Simulation summary

With OFR2, we obtain for Sc8ZnPt15 (C2) a DOS within ~0.4 eV of E_F of 0.274 states/eV per atom.

With r2SCAN+rVV10, we obtain for Ba2AgZn4Al3 (P-4m2) a DOS within ~0.4 eV of E_F of 0.477 states/eV per atom.

Calculations on Te_P in In4N2PAs (P3m1) (1 of 4 replaced) with GGA-PBEsol yield a DOS within ~0.4 eV of E_F of 0.126 states/eV per atom.

Calculations on Co8NiB2Si4 (I-42m) with HSE yield a DOS within ~0.4 eV of E_F of 0.443 states/eV per atom.